First-principles data

Formula & Case & Functional & Remark & Result \\
\hline
Mn substituting for Ti at the coincidence interface of C54 TiSi2(001) with Ti-terminated TiN(111) & one solute atom per 1.38 nm², matched at 7:19 surface cells, rotated by 4.2°, TiN strained by -3.1% and -3.6%, with a the shortest axis and c the longest & r²SCAN & not checked against measurements; an idealized interface, with no sites tried inside the TiN; the host has moments that may be an artifact; the interface was relaxed in a higher electronic state; the conductor would break within itself first & surface segregation energy from a substitutional site in bulk TiSi$_{2}$ to the TiN fracture surface (negative if favorable) 0.21 eV \\
Co substituting for Ti at the coincidence interface of C54 TiSi$_{2}$(001) with two sheets of graphene & one solute atom per 0.59 nm², matched at 1:4 surface cells, rotated by 0.1°, graphene strained by -2.8% and -3.4%, with a the shortest axis and c the longest & r2SCAN+rVV10 & not checked against measurements; an idealized interface, with no sites tried inside the graphene; the fracture surfaces are metastable & E$_{FS}$^seg, bulk TiSi$_{2}$ substitutional site to TiSi$_{2}$ fracture surface (negative if bound) -1.68 eV \\
W substituting for Si at the coincidence interface of C54 TiSi$_{2}$(001) with Si-terminated 3C-SiC(111) & one solute atom per 0.59 nm², matched at 3:7 surface cells, rotated by 10.7°, SiC strained by 1.6% and 1%, with a the shortest axis and c the longest & r²SCAN & not checked against measurements; an idealized interface, with no sites tried inside the SiC; includes a transfer of charge that parted faces wouldn't have & surface segregation energy from a substitutional site in bulk TiSi$_{2}$ to the SiC fracture surface (negative if favorable) 0.89 eV \\